Calculated properties

Task: estimate the hybrid DFT (HSE06) result for TaO (space group R-3m) (at 8 GPa).
Answer: calculated E_g 0.0 eV

Task: estimate the hybrid DFT (HSE06) result for GeHfO3 (space group R3m).
Answer: calculated lowest direct band-gap energy E_dir 4.775 eV

Q: What does DFT (r2SCAN) give for K2Ba2BiSb (space group P-4m2)?
A: The cell volume per atom is 48 Å³ per atom.

Q: What does DFT (r2SCAN) give for TiGeSi (space group P4/mmm)?
A: The cell volume per atom is 15 Å³ per atom.

Q: What does DFT (PBEsol) give for Rb4H4TeS3 (space group Cm)?
A: The ρ_calc is 3.199 g/cm3, the mean distance to the closest neighbouring atom is 2.008 Å, the cell length a is 14.09 Å, the cell parameter along the b axis is 5.318 Å, the unit-cell parameter c is 9.746 Å and the β angle of the conventional unit cell is 125.9 deg.

Task: estimate the DFT (PBEsol) result for Nb2Pd3 (space group Immm) (-3% uniaxial strain along [010]).
Answer: near-Fermi-level density of states (DOS, window half-width ≈ 0.2 eV) 0.714 states/eV per atom, E_strained − E_unstrained 7.645 meV atom⁻¹ and uniaxial normal stress (compression negative) -5.272 GPa

Q: What does optB88-vdW give for Pb2ZnSn3S6 (space group C2/m)?
A: The cell volume per atom is 26 Å³ per atom.

Task: estimate the HSEsol+SOC result for ordered NbGe0.75Sn0.25 (space group Pm).
Answer: near-Fermi-level density of states (DOS, window half-width ≈ 0.2 eV) 0.448 states/eV per atom

Q: What does r2SCAN-L give for Mg4AgPt3Sb4 (space group P-43m)?
A: The heat of formation is -0.6 eV atom⁻¹.

Task: estimate the r2SCAN+D3(BJ) result for ordered NaBa0.5Sr0.5As (space group P-4m2).
Answer: CBM effective mass 0.22 m₀

Task: estimate the SCAN+rVV10 result for LiZrRuSb (space group F-43m).
Answer: CBM effective mass 0.52 m₀

Task: estimate the DFT-LDA result for ScAgAl (space group Amm2).
Answer: calculated E_g 0.0 eV

Q: What does DFT (PBEsol) give for Ra2SeF2 (space group I4/mmm)?
A: The shear modulus (VRH average) is 18.99 GPa, the VRH Young's modulus is 49.81 GPa, the elastic stiffness constant C11 is 82.81 GPa, the elastic stiffness constant C12 is 19.29 GPa and the elastic stiffness constant C13 is 28.11 GPa.

Q: What does DFT (r2SCAN) give for La2Ni2O3N (space group Fmmm)?
A: The near-Fermi-level density of states (DOS, window half-width ≈ 0.4 eV) is 0.288 states/eV per atom, the spin polarization P close to the Fermi level is -24.93 %, the highest Γ-point phonon frequency of the simulation cell is 598.8 1/cm and the largest on-site spin moment is 0.700 μB.

Q: What does GAM give for Ag2ZnPbSe4 (space group I-4)?
A: The calculated E_g is 0.0 eV.

Task: estimate the hybrid DFT (HSE06) result for Zr4GeC2P (space group P-6m2).
Answer: calculated E_g 0.0 eV

Q: What does DFT (r2SCAN) give for Cu4MnSe4 (space group I-42m) (at 8 GPa)?
A: The magnetic moment is 0.4 μB per atom.

Q: What does DFT (PBEsol) give for MgMoN2 (space group P6_3/mmc) (+0.8% biaxial strain in the (11-20) plane) (remark: without LO-TO splitting)?
A: The highest-frequency Γ mode without LO–TO splitting is 769 1/cm.

Task: estimate the DFT (r2SCAN) result for GaSnIO6 (space group P312).
Answer: CBM effective mass 0.41 m₀

Task: estimate the SevenNet-0 (machine-learned potential) result for W2NbB2 (space group P4/mbm) (remark: without LO-TO splitting).
Answer: highest-frequency Γ mode without LO–TO splitting 578 1/cm

Q: What does DFT (PBEsol) give for ordered Ga0.2Al0.8As0.2Sb0.8 (space group R3m) (+1.5% biaxial strain in the (0001) plane) (remark: without LO-TO splitting)?
A: The highest-frequency Γ mode without LO–TO splitting is 346 1/cm.

Q: What does EAM (force field) give for NiAg4Cu2 (space group I4/mmm)?
A: The shear modulus (VRH average) is 26.23 GPa, the VRH Young's modulus is 72.88 GPa, the elastic stiffness constant C11 is 143.9 GPa, the elastic stiffness constant C12 is 87.97 GPa, the elastic stiffness constant C13 is 105.3 GPa and the elastic stiffness constant C33 is 110.3 GPa.

Q: What does HSE12s give for Tl4SbBi3 (space group P-43m)?
A: The near-Fermi-level density of states (DOS, window half-width ≈ 0.2 eV) is 0.118 states/eV per atom, the shear modulus (VRH average) is 14.29 GPa, the VRH Young's modulus is 37.40 GPa, the elastic stiffness constant C11 is 44.52 GPa, the elastic stiffness constant C12 is 26.51 GPa and the elastic stiffness constant C44 is 19.48 GPa.

Q: What does DFT (PBEsol) give for ordered Cd0.25Zn0.75WO4 (space group P2) (on the lattice of MgZn3W4O16)?
A: The wavenumber of the lowest-lying optical phonon at the Brillouin zone centre (negative if imaginary) is 70.20 1/cm, the average ε_∞ is 5.423 and the direction-averaged n(0) is 2.329.

Task: estimate the DFT-LDA result for Ba2IrCu (space group R3m) (at 2 GPa) (remark: doubtful).
Answer: average v_F 2.611 10⁵ m/s

Q: What does DFT (r2SCAN) give for Cs4AgI3 (space group Cmmm) (at 4 GPa)?
A: The wavenumber of the lowest-lying optical phonon at the Brillouin zone centre (negative if imaginary) is -31.57 1/cm, the average ε_∞ is 3.826 and the direction-averaged n(0) is 1.956.

Q: What does SevenNet-0 (machine-learned potential) give for CdNiC2O6 (space group R-3) (+2% biaxial strain in the (0001) plane, other dimensions held)?
A: The wavenumber of the lowest-lying optical phonon at the Brillouin zone centre (negative if imaginary) is 115.6 1/cm.

Q: What does hybrid DFT (HSE06) give for InBPAs (space group Pmm2)?
A: The heat of formation is 0.0 eV atom⁻¹.

Task: estimate the PET-MAD-S 1.6 (machine-learned potential) result for Rb2SCl4IBr (space group I4mm).
Answer: cell volume per atom 31 Å³ per atom

Task: estimate the mBEEF result for TaVCrRu (space group P4mm).
Answer: near-Fermi-level density of states (DOS, window half-width ≈ 0.2 eV) 0.346 states/eV per atom and average v_F 4.096 10⁵ m/s

Q: What does hybrid DFT (HSE06) give for ordered Sn1.5Si1.5Pb (space group P3m1)?
A: The wavenumber of the lowest-lying optical phonon at the Brillouin zone centre (negative if imaginary) is 32.85 1/cm.

Task: estimate the PBEsol+SOC result for MgZr2Ti (space group P4/mmm) (remark: doubtful).
Answer: average v_F 2.641 10⁵ m/s